We ran r2SCANh on a Na substitutional on Ba in Ba3GeO5 (P-43m) (1 of 12 replaced) and found that its calculated largest energy gap near the Fermi level is 3.606 eV, its calculated E_LUMO − E_HOMO is 0.000 eV, its cell spin magnetic moment is 1 Bohr magnetons and its largest on-site spin moment is 0.268 Bohr magnetons.
When a Mo substitutional on Nb in Rb2NbSeCl5 (I4mm) (1 of 4 replaced) is calculated with M08-SO, the calculated largest energy gap near the Fermi level is 4.579 eV, the calculated E_LUMO − E_HOMO is 4.579 eV, the cell spin magnetic moment is 1 Bohr magnetons and the largest on-site spin moment is 1.402 Bohr magnetons.
When a Gd substitutional on Lu in FrLuS2 (P6_3/mmc) (1 of 8 replaced) is calculated with DSH, the calculated largest energy gap near the Fermi level is 3.512 eV, the calculated E_LUMO − E_HOMO is 3.512 eV, the cell spin magnetic moment is 7 Bohr magnetons and the largest on-site spin moment is 7.055 Bohr magnetons.
We ran HSE06 on CaSeO4 (calcium selenate) (Cmce) and found that its calculated largest energy gap near the Fermi level is 6.003 eV and its calculated E_LUMO − E_HOMO is 6.003 eV.
We ran HSE06 on the neutral Sn vacancy (site 1 of 2) in Pb3TiSn2O9 (P3m1) (30-atom supercell) (remark: doubtful: the moment doesn't fit the electron count, so bands are partly filled on this k-mesh) and found that its calculated largest energy gap near the Fermi level is 1.584 eV, its calculated E_LUMO − E_HOMO is 0.000 eV, its cell spin magnetic moment is 2.5 Bohr magnetons and its largest on-site spin moment is 0.743 Bohr magnetons.
We ran HSE06 on Mg2Zn5S7 (R3m) and found that its calculated largest energy gap near the Fermi level is 3.515 eV and its calculated E_LUMO − E_HOMO is 3.515 eV.
We ran HSE06 on a Te substitutional on Se (3-fold site) in Mo3Se4 (R-3) (3.12% Te doping) (remark: doubtful: the result may have an error that comes from the set-up or the analysis) and found that its calculated largest energy gap near the Fermi level is 0.220 eV. In the lab, undoped Mo3Se4 (Chevrel phase, R-3) shows a band gap of 0 eV (a metal, no gap).
When a neutral I-on-Au antisite in Ba2AuO2I (R-3m) (24-atom supercell) is calculated with HSE06, the calculated largest energy gap near the Fermi level is 3.417 eV and the calculated E_LUMO − E_HOMO is 3.417 eV.
When a Zn substitutional on Sc in wolframite-type scandium tantalate (P2/c) (1 of 4 replaced) is calculated with PBEsol, the calculated largest energy gap near the Fermi level is 3.942 eV and the calculated E_LUMO − E_HOMO is 0.000 eV.
We ran optB88-vdW on As substituting for S in Cu2CdSiS2Se2 (C2) (1 in 8) and found that its calculated largest energy gap near the Fermi level is 0.623 eV and its calculated E_LUMO − E_HOMO is 0.000 eV.
When a Sr substitutional on Ca (site 1 of 2) in Ca2RuAgO6 (R3) (1 of 14 replaced) is calculated with HSE06, the calculated largest energy gap near the Fermi level is 1.067 eV, the calculated E_LUMO − E_HOMO is 1.067 eV, the cell spin magnetic moment is 7 Bohr magnetons and the largest on-site spin moment is 1.591 Bohr magnetons.
We ran HSE06 on a neutral Te-on-Pb antisite (site 1 of 4) in Pb4CdSe2Te3 (Cm) (30-atom supercell) and found that its calculated largest energy gap near the Fermi level is 0.861 eV and its calculated E_LUMO − E_HOMO is 0.861 eV.